Computed values

Formula	Symmetry	System	Theory	Remark	Result
PtRuP	#216	under biaxial strain of +1% in the (110) plane, other dimensions fixed	r2SCAN	-	calculated band gap 0.0 eV
IrCaNaH$_6$	#129	ε$_{biax}$ = -0.8% in the (001) plane	DD-RSH-CAM	-	calculated smallest direct gap 6.229 eV
InAu$_2$PdCo	#156	uniaxial [0001] strain of +2%, laterally clamped	r2SCAN	-	mean distance to the nearest neighbour 2.691 Å; shortest distance from Au to its first shell of neighbours 2.590 Å; longest distance from Au to its first shell of neighbours 2.966 Å
Nb3Cr2Mo3	Immm	-	PBEsol	without LO-TO splitting	top optical phonon 296 cm-1
Pd$_{18}$Re$_2$MgLi$_3$	#107	-	r2SCAN	-	volume 15 Å³/atom
CoRuZrHf	#216	-	HSE06	without LO-TO splitting	top optical phonon 203 cm-1
Ga$_3$In$_5$Te$_4$Se$_4$	#156	-	PBEsol+D3(BJ)	doubtful: the gap is so narrow that the bands may be crossed or inverted	calculated smallest direct gap 0.140 eV
SrMgAg5	I-4m2	-	PBEsol	-	volume 20 Å³/atom